Calculated properties

formula, system, theory, remark, zinc-67 isotropic hyperfine constant [MHz], smallest-magnitude principal component of the zinc-67 hyperfine interaction [MHz], ⁶⁷Zn HFC tensor principal value of intermediate magnitude [MHz], ⁶⁷Zn hyperfine principal value (largest in magnitude) [MHz]
amorphous InGaZnO4 of low density (5.53 g/cm³), "Zn atom (neighbours O at 1.94, 1.98, 2.00, 2.20 and 2.27 Å; H at 1.79 Å; nearest metal Ga at 2.88 Å; 1.79 Å from the defect) at interstitial H (charge 0; as H on metal; nearest metals Zn at 1.8 Å, Zn at 1.8 Å, Zn at 2.8 Å, Ga at 3.1 Å and Ga at 3.1 Å)", HSE06 on r2SCAN geometries, a learned potential made the glass; the structure isn't a minimum in HSE06; the isotropic part lacks core polarization; this form is never the stable one in HSE06, -61.7, -48.9, -57.4, -78.9
amorphous Ga-Zn-O with Ga:Zn = 1:1, "Zn atom (neighbours O at 1.94, 1.95, 1.98 and 2.11 Å; H at 1.90 Å; nearest metal Zn at 2.69 Å; 1.9 Å from the defect) at interstitial H (charge 0; as H on metal; nearest metals Zn at 1.7 Å, Zn at 1.9 Å, Ga at 3.1 Å, Zn at 3.4 Å and Ga at 3.6 Å)", HSE06 on r2SCAN geometries, a learned potential made the glass; the structure isn't a minimum in HSE06; the isotropic part lacks core polarization; this form is never the stable one in HSE06, -47.4, -39.6, -45.1, -57.5
amorphous Ga-Zn oxide (Ga:Zn = 2:1), "Zn atom (neighbours O at 1.92, 1.94, 1.98 and 2.08 Å; nearest metal Ga at 2.90 Å; 6.51 Å from the defect) at an O vacancy holding one H (charge 0; as H on metal; the missing O was bonded to 2 Ga and 1 Zn; nearest metals Zn at 1.6 Å, Ga at 1.9 Å, Ga at 2.2 Å, Zn at 3.3 Å and Zn at 3.6 Å)", LAK on r2SCAN geometries, not checked against measurements; a learned potential made the glass; the isotropic part lacks core polarization; this form is never the stable one in HSE06, 8.6, 7.8, 7.9, 9.9
amorphous In-Zn-O with In:Zn = 1:3, "Zn atom (neighbours O at 1.94, 1.97, 2.03 and 2.24 Å; nearest metal Zn at 2.75 Å; 2.28 Å from the defect) at an O vacancy (charge +1; the missing O was bonded to 2 In and 2 Zn; nearest metals In at 1.8 Å, Zn at 2.3 Å, In at 2.6 Å, Zn at 3.2 Å and Zn at 3.3 Å)", DFT-r2SCAN, not checked against measurements; a learned potential made the glass; it may ionize in a larger cell; the isotropic part lacks core polarization; this form is never the stable one in HSE06, 17.1, 15.0, 16.3, 20.0
amorphous Ga-Zn-O with Ga:Zn = 1:2, "Zn atom (neighbours O at 1.92, 1.97, 2.03 and 2.03 Å; nearest metal Zn at 2.85 Å; 5.23 Å from the defect) at an O vacancy (charge +1; the missing O was bonded to 1 Ga and 3 Zn; nearest metals Ga at 2.0 Å, Zn at 2.2 Å, Zn at 2.3 Å, Zn at 2.7 Å and Zn at 3.3 Å)", DFT-r2SCAN, not checked against measurements; a learned potential made the glass; the isotropic part lacks core polarization; this form is never the stable one in HSE06, 8.6, 8.3, 8.4, 9.1
amorphous In-Zn oxide (In:Zn = 1:1), "Zn atom (neighbours O at 1.89, 2.00, 2.05 and 2.06 Å; nearest metal In at 2.77 Å; 2.06 Å from the defect) at an O vacancy (charge +1; the missing O was bonded to 2 In and 1 Zn; nearest metals In at 2.0 Å, Zn at 2.1 Å, In at 2.3 Å, In at 3.1 Å and Zn at 3.8 Å)", LAK on r2SCAN geometries, not checked against measurements; a learned potential made the glass; it may ionize in a larger cell; the isotropic part lacks core polarization; this form is never the stable one in HSE06, -3.6, -1.2, -3.4, -6.2
amorphous Ga-Zn-O with Ga:Zn = 1:5, "Zn atom (neighbours O at 1.93, 1.95, 1.97 and 2.07 Å; nearest metal Zn at 2.77 Å; 2.82 Å from the defect) at an O vacancy (charge +1; the missing O was bonded to 1 Ga and 2 Zn; nearest metals Zn at 1.7 Å, Zn at 1.8 Å, Ga at 2.5 Å, Zn at 2.7 Å and Zn at 2.8 Å)", DFT-r2SCAN, not checked against measurements; a learned potential made the glass; the isotropic part lacks core polarization; this form is never the stable one in HSE06, -14.6, -12.5, -14.5, -16.9
amorphous In-Ga-Zn oxide (In:Ga:Zn = 1:3:6), "Zn atom (neighbours O at 1.85, 1.91 and 2.02 Å; H at 1.76 Å; nearest metal Zn at 2.85 Å; 1.76 Å from the defect) at interstitial H (charge 0; as H on metal; nearest metals Zn at 1.8 Å, Zn at 1.8 Å, Ga at 2.4 Å, Ga at 2.7 Å and Zn at 3.0 Å)", LAK on r2SCAN geometries, a learned potential made the glass; the structure isn't a minimum in HSE06; the isotropic part lacks core polarization; this form is never the stable one in HSE06, -46.8, -30.0, -48.7, -61.8
amorphous In-Zn-O with In:Zn = 1:2, "Zn atom (neighbours O at 1.94, 1.94 and 1.99 Å; nearest metal Zn at 2.63 Å; 1.73 Å from the defect) at an O vacancy (charge +1; the missing O was bonded to 3 Zn; nearest metals Zn at 1.7 Å, Zn at 1.8 Å, Zn at 2.1 Å, Zn at 2.9 Å and Zn at 3.2 Å)", LAK on r2SCAN geometries, not checked against measurements; a learned potential made the glass; it may ionize in a larger cell; the isotropic part lacks core polarization; this form is never the stable one in HSE06, 235, 223, 224, 257
"In-Ga-Zn oxide (amorphous, 1:1:4 metal atomic ratio)", "Zn atom (neighbours O at 1.90, 1.92 and 1.94 Å; nearest metal Zn at 2.91 Å; 2.16 Å from the defect) at an O vacancy (charge +1; the missing O was bonded to 1 In, 1 Ga and 1 Zn; nearest metals In at 1.9 Å, Zn at 2.2 Å, Ga at 2.8 Å, Zn at 3.1 Å and Zn at 3.3 Å)", DFT-r2SCAN, not checked against measurements; a learned potential made the glass; it may ionize in a larger cell; the isotropic part lacks core polarization; this form is never the stable one in HSE06, 32.0, 29.9, 31.2, 34.9
"In-Ga-Zn oxide (amorphous, 1:3:2 metal atomic ratio)", "Zn atom (neighbours O at 1.92, 1.92 and 1.97 Å; H at 1.80 and 1.92 Å; nearest metal Zn at 2.94 Å; 1.8 Å from the defect) at an O vacancy holding two H (charge +1; as two H on metals; the missing O was bonded to 1 In, 1 Ga and 2 Zn; nearest metals Ga at 1.7 Å, Zn at 1.9 Å, Zn at 2.3 Å, In at 2.8 Å and Zn at 3.5 Å)", LAK on r2SCAN geometries, a learned potential made the glass; the isotropic part lacks core polarization; this form is never the stable one in HSE06, -20.2, -4.5, -22.9, -33.2
"In-Ga-Zn oxide (amorphous, 5:1:6 metal atomic ratio)", "Zn atom (neighbours O at 1.88, 1.93 and 1.95 Å; nearest metal In at 2.73 Å; 1.98 Å from the defect) at an O vacancy (charge +1; the missing O was bonded to 1 In and 3 Zn; nearest metals In at 1.6 Å, Zn at 2.0 Å, Zn at 2.2 Å, Zn at 2.6 Å and Zn at 3.0 Å)", LAK on r2SCAN geometries, not checked against measurements; a learned potential made the glass; the isotropic part lacks core polarization; this form is never the stable one in HSE06, 48.9, 37.9, 44.9, 63.9
"In-Ga-Zn oxide (amorphous, 1:1:2 metal atomic ratio)", "Zn atom (neighbours O at 1.86, 1.88 and 2.00 Å; nearest metal Zn at 3.00 Å; 1.99 Å from the defect) at an O vacancy (charge +1; the missing O was bonded to 2 In and 2 Zn; nearest metals Zn at 2.0 Å, In at 2.1 Å, In at 2.3 Å, Zn at 2.5 Å and In at 3.2 Å)", DFT-r2SCAN, not checked against measurements; a learned potential made the glass; the isotropic part lacks core polarization; this form is never the stable one in HSE06, 38.6, 32.5, 35.8, 47.4
"In-Ga-Zn oxide (amorphous, 1:2:1 metal atomic ratio)", "Zn atom (neighbours O at 1.87, 1.95 and 1.96 Å; nearest metal Ga at 2.98 Å; 1.88 Å from the defect) at an O vacancy (charge +1; the missing O was bonded to 2 Ga and 1 Zn; nearest metals Ga at 1.9 Å, Zn at 1.9 Å, Ga at 1.9 Å, Ga at 3.1 Å and Ga at 3.3 Å)", LAK on r2SCAN geometries, not checked against measurements; a learned potential made the glass; the structure isn't a minimum in HSE06; the isotropic part lacks core polarization; this form is never the stable one in HSE06, 21.0, 13.8, 15.9, 33.3
amorphous In-Zn-O with In:Zn = 1:5, "Zn atom (neighbours O at 1.95, 1.95, 1.97 and 2.00 Å; nearest metal Zn at 2.77 Å; 2.76 Å from the defect) at interstitial H (charge 0; as H on metal; nearest metals Zn at 1.7 Å, Zn at 1.7 Å, Zn at 2.6 Å, Zn at 2.8 Å and Zn at 2.9 Å)", DFT-r2SCAN, a learned potential made the glass; the isotropic part lacks core polarization; this form is never the stable one in HSE06, -5.8, -5.5, -5.8, -6.1
"In-Ga-Zn oxide (amorphous, 5:1:3 metal atomic ratio)", "Zn atom (neighbours O at 1.94, 2.01 and 2.14 Å; nearest metal Ga at 2.87 Å; 2.02 Å from the defect) with the most spin in its sphere at an O vacancy (charge +1; the missing O was bonded to 2 In and 2 Zn; nearest metals Zn at 2.0 Å, Zn at 2.0 Å, In at 2.5 Å, In at 2.7 Å and Zn at 2.8 Å)", DFT-r2SCAN, not checked against measurements; a learned potential made the glass; it may ionize in a larger cell; the isotropic part lacks core polarization; this form is never the stable one in HSE06, 368, 359, 361, 384
"In-Ga-Zn oxide (amorphous, 4:1:1 metal atomic ratio)", "Zn atom (neighbours O at 1.88, 1.90 and 2.05 Å; nearest metal In at 2.90 Å; 1.92 Å from the defect) at an O vacancy holding one H (charge 0; as H on metal; the missing O was bonded to 2 In, 1 Ga and 1 Zn; nearest metals Zn at 1.9 Å, In at 1.9 Å, Zn at 2.7 Å, In at 2.7 Å and In at 3.5 Å)", HSE06 on r2SCAN geometries, not checked against measurements; a learned potential made the glass; it may ionize in a larger cell; the isotropic part lacks core polarization; this form is never the stable one in HSE06, 213, 202, 205, 232
"In-Ga-Zn oxide (amorphous, 3:1:2 metal atomic ratio)", "Zn atom (neighbours O at 1.93, 1.99, 2.02 and 2.10 Å; H at 1.90 Å; nearest metal Zn at 2.89 Å; 1.9 Å from the defect) at interstitial H (charge 0; as H on metal; nearest metals Zn at 1.7 Å, Zn at 1.9 Å, In at 2.7 Å, Ga at 3.1 Å and In at 3.3 Å)", HSE06 on r2SCAN geometries, a learned potential made the glass; the structure isn't a minimum in HSE06; the isotropic part lacks core polarization; this form is never the stable one in HSE06, -38.9, -29.2, -41.1, -46.5